Calculated properties

formula	space group	functional	remark	ω_max(Γ) [1/cm]
Mg2Pd6B	Fm-3m	PBEsol	without LO-TO splitting	590
CoPd4Ni2Cu	P4mm	PBEsol	without LO-TO splitting	253
RbGeCl3	R-3	PET-OMat-S (machine-learned potential)	without LO-TO splitting	291
PbCo4Sc5	P4/mmm	r²SCAN	doubtful; without LO-TO splitting	302